Computed values

crystal & space group & case & theory & remark & result \\
\hline
two CsCl-type NiAl(110) electrodes joined by 3.4 N atoms per nm² & - & listed from the bottom up, close-packed rows parallel & r²SCAN & an idealized interface & net charge per unit area of the N from Bader analysis -8.0 e/nm² \\
Si(111), with one H on each top Si atom & - & etch step (*Si)2SiF2 + HF(g) → (*Si)SiF3 + *SiH (HF breaking the Si-Si back bond; once the site has reacted with 1 HF), 1.15 nm² cell & r2SCAN+rVV10 & - & zero-point energy correction to the activation barrier, relative to the adsorbed state -0.12 eV; zero-point energy correction to the transition-state energy, relative to the separated reactants -0.06 eV; ZPE correction to the adsorption energy before reaction 0.06 eV; zero-point energy correction to the reaction energy, from separated reactants to product 0.04 eV \\
the gas-phase reaction P(OtBu)3 → P(OtBu)2 + OtBu & - & - & ωB97M-V//PBE0-D3(BJ) & not checked against measurements & bond dissociation enthalpy, ΔH_298 384.6 kJ/mol; ΔG$_{r}$ at 298 K and 1 bar 322 kJ/mol; ΔG$_{r}$ at 500 K and 1 bar 277 kJ/mol; ΔG$_{r}$ at 700 K and 1 bar 232 kJ/mol \\
alpha-quartz SiO$_{2}$ & - & $\mathrm{N_{O}}$-$\mathrm{C_{O}}$ pair, charge +1, C1 symmetry, atom: the defect's N, with 1 C and 2 Si as neighbours & r²SCAN & - & on-site IFC along the stiffest principal axis (rest of the lattice fixed) 51.4 eV/Å²; on-site force constant along the intermediate principal axis (all other atoms fixed) 27.4 eV/Å²; self-force constant along the softest principal axis with the rest of the lattice frozen 11.7 eV/Å² \\
polar orthorhombic (Pca21) ZrO2 with Al on 3.12% of the cation sites, Y on 3.12% of the cation sites and compensating vacancies on 1.56% of the O sites & - & stress-free, one quasi-random Zr30AlYO63 cell, single domain, axis 1 the long one and 3 along the polarization as counted from fluorite & r2SCAN+rVV10 & not checked against measurements & e$_{33}$ -1.63 C/m2; e$_{31}$ -1.65 C/m2; e$_{32}$ -1.78 C/m2; e$_{15}$ -0.20 C/m2; e$_{24}$ 0.80 C/m2 \\
Mo self-diffusion along the Σ5 (310)[001] symmetric tilt grain boundary in bcc Mo & - & - & RPBE & the same calculation in r2SCAN missed its lab check & energy of formation of a Mo vacancy 1.85 eV; E$_{f}$(Mo_i) 1.96 eV \\
wurtzite GaN & P6$_{3}$mc, No. 186 & $\mathrm{H_{i}}$-$\mathrm{V_{Ga}}$ pair, charge -2, Cs symmetry, local vibrational mode: the 3rd highest of 4, a bend or wag of H across its bond to N & PBEsol at r2SCAN's lattice & - & harmonic frequency 998 cm^-1 \\
NaCl-type LuS & - & r2SCAN structure & LAK + Boltzmann transport with a constant mean free path & the same calculation in r2SCAN missed its lab check & ordinary low-field Hall coefficient R$_{H}$ at 295 K (negative for electrons) -1.91 ×10⁻¹⁰ m³/C \\